With DFT-HSE06, we obtain for orthorhombic KTlAl<sub>2</sub>Cl<sub>8</sub> (#65) a theoretical minimum direct band gap of 5.197 eV.
With DFT-PBE, we obtain for tetragonal TiCo<sub>2</sub>Ta (#123) a magnetization M of 0.0 μB/atom.
With DFT-PBE, we obtain for rhombohedral Ga<sub>4</sub>Al<sub>3</sub>P<sub>7</sub> (#160) (-1% isotropic strain within the (0001) plane) a lattice strain Δd/d<sub>0</sub> of the (0001) planes of 0.484 %.
With DFT-PBEsol, we obtain for hexagonal Ga<sub>3</sub>N<sub>2</sub>P (#186) a mean density of states in a window of roughly ±0.4 eV centred on E<sub>F</sub> of 0.067 states/eV per atom.
With DFT-PBEsol, we obtain for ScLuO3 (P3m1) (-2% uniaxial strain along [1-100]) a volume of 12 Å^3/atom.
Calculations on monoclinic Pb<sub>3</sub>C<sub>2</sub>Ge (#4) with revPBE+D3(BJ) yield a mean density of states in a window of roughly ±0.4 eV centred on E<sub>F</sub> of 0.218 states/eV per atom.
With DFT (LDA), we obtain for Cd6Se5Te (Cm) (remark: doubtful: the gap is so narrow that the bands may be inverted) a directionally averaged hole effective mass (harmonic mean) of 0.118 m_e.
With PBE+U, we obtain for orthorhombic RbNiSnO<sub>4</sub> (#62) a highest spin magnetic moment among all atomic sites of 2.040 μ_B.
Calculations on monoclinic ordered Sn<sub>0.5</sub>Ge<sub>0.5</sub>SSe (#6) (+0.8% axial strain in the [001] direction) with DFT (LDA) yield a volume of 22 Å^3/atom.
With MACE-MPA-0+D3(BJ) (machine-learned potential), we obtain for perovskite Ti<sub>3</sub>AlN (-3% axial strain in the [110] direction) a total energy per atom referenced to zero strain of 10.96 meV per atom and a uniaxial tensile stress (negative in compression) of -8.868 GPa.
With GW (G₀W₀@PBE), we obtain for orthorhombic ordered Sn<sub>0.5</sub>Ge<sub>0.5</sub>O<sub>2</sub> (#65) a theoretical band gap E<sub>g</sub> of 2.1 eV.
Calculations on cubic Mg<sub>3</sub>ZnN (#221) with BLYP yield a heat of formation of -0.5 eV atom⁻¹.